Computed values

HSE06 on r2SCAN+rVV10 geometries predicts that an m-HfO2 (001) slab in vacuum (P21/c, 5 cation layers) (unpassivated) (remark: not checked against measurements; the k-mesh can miss a band edge) has an electron affinity (from the bulk band edge, mean of both faces) of 2.84 eV. one-shot HSE06 on r2SCAN+rVV10 orbitals and geometries predicts that an unsupported 5-cation-layer ZrO2 (100) slab cleaved from the tetragonal P42/nmc phase (clean slab, indexed to a 3.6 × 3.6 × 5.2 Å bulk cell) (remark: not checked against measurements; the k-mesh can miss a band edge) has an electron affinity (from the bulk band edge, mean of both faces) of 0.99 eV. r2SCAN+rVV10 predicts that a substrate-free Hf0.5Zr0.5O2 film with a thickness of 10 cation layers, cut parallel to the (101) plane of the polar Pca21 crystal ([001] polar axis, Hf and Zr on alternating atomic planes, pristine surfaces) (remark: not checked against measurements; the k-mesh can miss a band edge) has an electron affinity (from the bulk band edge, polarization's positive face) of 0.75 eV and an electron affinity (from the bulk band edge, polarization's negative face) of 3.51 eV. one-shot HSE06 on r2SCAN+rVV10 orbitals and geometries predicts that a free-standing (100) film of 6 cation layers cut from brookite (Pbca) TiO2 (indexed on a 9.2 × 5.4 × 5.1 Å cell, with 1 × (3 O replaced by 2 N) on each face per 28 Å² cell) (remark: not checked against measurements; one-shot gaps come out too wide in this compound; the k-mesh can miss a band edge) has an electron affinity (from the bulk band edge, mean of both faces) of 3.16 eV. one-shot HSE06 on r2SCAN+rVV10 orbitals and geometries predicts that a free-standing β-Ga2O3 (001) slab (C2/m phase) with 6 cation layers (indices based on a 12.2 × 3.0 × 5.8 Å unit cell, 2×1 supercell, coverage of 1 H2O per 37 Å² on each side) (remark: not checked against measurements; sensitive to the arrangement of H; the k-mesh can miss a band edge) has an electron affinity (from the bulk band edge, mean of both faces) of 3.85 eV.